Calculated properties

Q: What does PET-OMat-S (machine-learned potential) give for CdPbSTe (space group R3m, rhombohedral) (remark: without LO-TO splitting)?
A: The highest zone-center phonon is 231 cm⁻¹.

Q: What does MACE-MPA-0+D3(BJ) (machine-learned potential) give for O3-sodium chromite (under uniaxial strain of -2% in the [1-100] direction) (remark: not the ground state; without LO-TO splitting)?
A: The highest zone-center phonon is 525 cm⁻¹.

Task: estimate the DFT (PBEsol) result for BaH2 (space group Fm-3m) (remark: without LO-TO splitting).
Answer: highest zone-center phonon 766 cm⁻¹

Task: estimate the DFT (PBEsol) result for ordered MnSe0.5Te0.5 (space group P-4m2, tetragonal) (remark: not the ground state; without LO-TO splitting).
Answer: highest zone-center phonon 212 cm⁻¹

Task: estimate the MACE-MPA-0 (machine-learned potential) result for TiSiO4 (space group Ima2) (remark: without LO-TO splitting).
Answer: highest zone-center phonon 1072 cm⁻¹

Q: What does DFT (PBEsol) give for TaAl intermetallic (space group P4/mmm, tetragonal) (remark: without LO-TO splitting)?
A: The highest zone-center phonon is 303 cm⁻¹.

Task: estimate the DFT-LDA result for a 2D sheet of niobium diselenide (NbSe2) (+1.5% in-plane biaxial strain) (remark: without LO-TO splitting).
Answer: highest zone-center phonon 286 cm⁻¹

Task: estimate the DFT (PBE) result for ZnTeO4 (space group F-43m, cubic) (remark: without LO-TO splitting).
Answer: highest zone-center phonon 800 cm⁻¹

Task: estimate the MACE-MPA-0 (machine-learned potential) result for MnFeCo2Ni4 intermetallic (space group Pmm2, orthorhombic) (remark: without LO-TO splitting).
Answer: highest zone-center phonon 264 cm⁻¹

Task: estimate the DFT (PBEsol) result for magnesium cadmium scandium oxide (MgCdSc4O8) (space group F-43m, cubic) (remark: without LO-TO splitting).
Answer: highest zone-center phonon 644 cm⁻¹

Q: What does SevenNet-0 (machine-learned potential) give for GaAlBAs3 (space group P3m1, trigonal) (+0.8% equibiaxial strain in (0001)) (remark: without LO-TO splitting)?
A: The highest zone-center phonon is 536 cm⁻¹.

Task: estimate the DFT (PBEsol) result for LiBaTiNbO6 (space group F-43m) (remark: without LO-TO splitting).
Answer: highest zone-center phonon 849 cm⁻¹